DFT results

PBEsol (partly with r²SCAN force constants) + T-matrix run on ZB InP, phosphorus monovacancy (V_P), charge state +3 (remark: not checked against measurements; the defect's scattering is probably a little low; a charged defect's resonance can depend on the cell's size; a lower structure may have been missed; this charge state may not be the stable one) finished: lowest resonant phonon-scattering frequency (sharp or broad, from the scattering phase shifts) = 1.6 THz
optB86b-vdW on r²SCAN geometries run on NbN (space group P-6m2, no. 187), vacancy-mediated Mn diffusion, substitutional on the Nb site, paired with V_Nb (remark: not checked against measurements; activation energies built on it missed their lab check) finished: migration barrier (within the (001) plane) = 2.62 eV, upper bound on the migration barrier (in all three dimensions) = 3.27 eV, top of the highest hop in which the guest moves (above the lowest guest-vacancy pair) = 1.60 eV